Simulation summary

TmY15O24 (C2) / r2SCAN / cell volume per atom: 14.9 Å³ per atom
titanium(III) oxyfluoride (TiOF) (P4/mmm) / r2SCAN+rVV10 / cell volume per atom: 10.6 Å³ per atom